compound; symmetry; functional; result
K3MnCl5; P63/mcm, No. 193; r2SCAN+rVV10; formation energy from the elements -2.05 eV per atom
Ra2CrTaO6; Fm-3m, No. 225; r2SCAN+U; saturation magnetisation μ_0M_s 0.00 T